crystal	space group	case	functional	remark	result
the reaction cyclo[CCH(O)CH2CH2CHCHCH2CH2]* → cyclo[CCH(O)CH2CH2CCHCH2CH2]* + H* on Rh(100)	-	-	rev-vdW-DF2	this method missed its lab check	forward activation barrier from the adsorbed reactant 0.26 eV
amorphous In-Ga oxide (In:Ga = 1:2)	-	O atom (bonded to 3 Ga; 3.70 Å from the defect) at interstitial H (charge -1; as a hydroxyl; nearest metals Ga at 2.4 Å, Ga at 2.6 Å, In at 2.6 Å, Ga at 2.7 Å and In at 3.0 Å)	HSE06 on r²SCAN geometries	such values missed their lab check; a learned potential made the glass; metals trap two of the electrons, and in HSE06 such forms are almost never as stable as charge +1	¹⁷O quadrupole coupling C_Q (eQV_zz/h) 6.32 MHz
hydroxylated monoclinic ZrO2(-111), with 4.5 bridging OH per nm²	-	N atom (bonded to H and 2 C) of intact adsorbed imidazole, coverage 0.75 per nm²	HSE06 ΔSCF on r²SCAN+rVV10 geometries	its lab check passed, but had no case like this	N 1s binding energy (referenced to the vacuum level of the adsorbate-free surface, calibrated to one measured line) 406.62 eV
8-formula-unit KTaO$_3$ perovskite supercell with 6 Na substituted for K	-	one quasi-random cell, stress-free, space group P42mc	r²SCAN+rVV10	not checked against measurements	average distance from Na to its bonded neighbors 2.599 Å; minimum bond length around Na 2.413 Å; effective co-ordination number of sodium 8.7; maximum deviation of sodium from its ideal crystallographic position 0.08 Å; average distance from K to its bonded neighbors 2.753 Å; minimum bond length around K 2.601 Å
amorphous 1:1:2 indium-gallium-zinc oxide	-	O atom (bonded to 1 In, 2 Ga and 1 Zn; 3.10 Å from the defect) at interstitial H (charge -1; as H on metal; nearest metals Zn at 1.6 Å, Ga at 1.7 Å, Ga at 3.5 Å, In at 3.5 Å and In at 3.6 Å)	LAK on r²SCAN geometries	such values missed their lab check; a learned potential made the glass; usually not the lowest form at this charge	¹⁷O quadrupole coupling C_Q (eQV_zz/h) 3.55 MHz
N2H4 adsorbed on fluorinated bixbyite Y2O3(111), with 3.1 bridging F per nm²	-	coverage 0.52 per nm², intact	rev-vdW-DF2//r²SCAN+rVV10	not checked against measurements	adsorption energy (negative if bound) -1.31 eV
baddeleyite-type HfO$_2$	-	S–Sn defect pair (S$_{\mathrm{O}}$–Sn$_{\mathrm{Hf}}$), in its lowest form at each charge	DD-r²SCAN	its two charges lie on unlike sites or axes; not checked against measurements	transition level (2+/0) above E$_v$ 2.18 eV; dε(+2/0)/dP, referenced to the VBM 7 meV/GPa; pressure coefficient of E$_C$ − ε(+2/0) 1 meV/GPa
wurtzite CaO with 2 Be for Ca in 16 formula units	-	one quasi-random cell, stress-free	PBEsol	not checked against measurements; the wurtzite cell's phonons weren't tested	ΔE relative to the rocksalt (B1) structure 133.1 meV per formula unit
4H-SiC	-	S–N defect pair (S$_{\mathrm{C}}$–N$_{\mathrm{i}}$), 4H polytype, charge 0, spin 1/2, on the hexagonal site of C, about C1 symmetry	PBEsol on HSE06 geometries	this charge is never the stable one	total spin-up minus spin-down population of the C atoms 0.32 electrons; total spin-up minus spin-down population of the N atoms 0.00 electrons; total spin-up minus spin-down population of the S atoms 0.02 electrons; total spin-up minus spin-down population of the Si atoms 0.65 electrons
Nb$_4$N$_3$	I4/mmm, #139	osmium impurity atoms dissolved, rich limits set by the pure elements or spontaneous vacancies, ignoring other compounds	PBEsol on r²SCAN geometries	the same calculation in r2SCAN missed its lab check	equilibrium activation energy for diffusion by the Nb vacancy mechanism, relative to its most stable site (Nb-rich limit) 5.28 eV; activation energy for Nb-vacancy-mediated diffusion at equilibrium under N-rich conditions, referenced to the most stable site 3.24 eV
amorphous 1:4:1 indium-gallium-zinc oxide	-	O atom (bonded to 2 In and 1 Ga at 1.87 to 2.18 Å), defect-free, quenched sample 6	HSE06 on r²SCAN geometries	such values missed their lab check; a learned potential made the glass	¹⁷O quadrupole coupling C_Q (eQV_zz/h) 5.55 MHz
amorphous InGaZnO$_4$ cooled from the melt at 3 K/ps	-	O atom (neighbours Zn at 2.03 Å (which has 5 O), In at 2.11 Å (5 O), In at 2.19 Å (6 O), Zn at 2.21 Å (5 O)), defect-free, quenched sample 5, 1 eV broadening, energy scale calibrated to ZnO's measured peak	LAK with a full core hole on r²SCAN geometries	not checked against measurements; a learned potential made the glass	absolute height of the 1st of 3 peaks in the oxygen K-edge absorption spectrum 0.96 Mb; maximum cross-section σ$_{max}$ of O K-edge absorption peak 2 of 3 0.57 Mb; peak absorption cross section σ$_{peak}$ at the oxygen K edge (3rd peak out of 3) 0.85 Mb
alpha-Al$_2$O$_3$	R$\bar{3}$c, #167	native Al interstitial, net spin 1 μB at charge +2 and 0 μB at charge +1	DD-r²SCAN	one charge is never the lowest (negative U); such barriers missed their lab check, and real ones can be far lower	Marcus barrier for conduction-band electron capture by the +2 charge state 0.06 eV
an As vacancy near the interface of pseudomorphic In0.5Ga0.5P on GaAs(001)	-	4.9 Å into the GaAs from interface 1, at a site bonded to 4 Ga	HSE06	one site in one model	net spin magnetic moment in charge state +2 1 μB; d(Ga–Ga), shortest across the vacancy in the +2 charge state 4.28 Å; peak single-atom spin from Hirshfeld population analysis, on Ga, in the +2 charge state 0.29 μB
beta-Ga$_2$O$_3$	-	Al–vacancy defect pair (Al$_{\mathrm{Ga}}$–V$_{\mathrm{O}}$), on the O site with 3 Ga neighbours at a mean 1.91 Å and the Ga site with 6 O neighbours at a mean 2.00 Å, net spin 1 μB at charge +1 and 0 μB at charge 0, in a metastable form at charge 0	HISS	one charge is never the lowest (negative U); the pair isn't bound at some charges; one vibration describes it poorly; such values missed their lab check	Huang–Rhys factor S for relaxation in charge state +1 from the geometry of charge state 0 72; 1D effective phonon energy ħΩ, charge +1, +1/0 CCD 28 meV; Huang–Rhys factor S for relaxation in charge state 0 from the geometry of charge state +1 55; 1D effective phonon energy ħΩ, charge 0, +1/0 CCD 24 meV
Co	P6$_3$/mmc, #194	one carbon atom captured by a single vacancy, ferromagnetic, C next to 5 Co, including the vacancy's formation, C taken from CH4 with release of H2	PBEsol on rescaled RPBE geometries	not checked against measurements	E$_{sol}$ (no ZPE) 3.74 eV; heat of solution with the ZPE correction calculated in RPBE 3.19 eV
rutile GeO$_2$	-	Zn-for-Ge substitution, charge 0, spin 1, about Cs symmetry, nucleus: O with 2 Ge at 1.95 to 1.97 Å and 1 Zn at 2.09 Å, with the most spin	HSE06	-	net p-electron spin within the atom's projector augmented-wave sphere 0.697 electrons
gaseous CuH(CH3O)Cp	-	-	ωB97X-D3(BJ)	a species has a lower, rearranged form	permanent electric dipole moment (μ) 2.66 D
(2×1)-reconstructed Si(100) surface with each dimer atom capped by a single H	-	band of the bend of CH bonded to two C (the 6th highest in wavenumber of 7 such; one mode per cell) at the reacting site after the step Si-H* + CoCp2 → Si-C5H5* + CoH(C5H5), 1.2 nm² cell	r²SCAN+rVV10	not checked against measurements; the product may have lower forms	infrared intensity per cell for polarization perpendicular to the surface 47 km/mol
TaN	P$\bar{6}$2m, #189	Ni diffusing by the vacancy mechanism, on Ta's site, paired with a vacancy of Ta	optB86b-vdW on r²SCAN geometries	not checked against measurements; may not be converged with the cell's size	solute–vacancy binding energy (positive = attractive) -0.04 eV
B-substituted R3m InGaZnO$_4$ (Ga-site fraction 6.25%, dopant density 7.7×10²⁰ cm⁻³)	-	crystal with Ga and Zn in separate layers, periodic array of neutral dopants, at the undoped r2SCAN lattice, site symmetry m, no spin-orbit coupling	LAK on r²SCAN geometries	not checked against measurements	dopant scattering strength for electrons 1.09 eV from the band edge at scattering vector 0.60 Å⁻¹, as rms matrix element times cell volume 22 eV Å³
freestanding (010)-oriented Hf$_{0.5}$Zr$_{0.5}$O$_2$ thin film 6 cation layers thick, cut from the ferroelectric orthorhombic Pca2_1 phase	-	polar axis c, Hf and Zr in alternate planes, with 2 × (O added as a peroxide) on each face per 27 Å² cell	PBEsol on r²SCAN+rVV10 geometries	not checked against measurements	absolute vacuum-level difference between the two surfaces 1.04 eV
PtI2 adsorbed on Pt(111)	-	-	detailed balance with unit sticking on r²SCAN+rVV10//rev-vdW-DF2	the same calculation in rev-vdW-DF2 missed its lab check on binding energies	log10 k$_{des}$(200 °C) in s⁻¹ -34.7; log10 k$_{des}$(300 °C) in s⁻¹ -25.7; log10 k$_{des}$(400 °C) in s⁻¹ -19.3
diamond(111), with one H on each top C atom	-	reaction C-H* + ZnEt2 → C-ZnEt* + C2H6 (ligand exchange on a hydrogen-ended surface), 0.88 nm² cell	transition-state theory on rev-vdW-DF2//r²SCAN+rVV10	not checked against measurements	log10 of the surface reaction rate constant in s⁻¹, starting from the adsorbed state, at 300 °C -10.3; log10 of the surface reaction rate constant in s⁻¹, starting from the adsorbed state, at 400 °C -6.9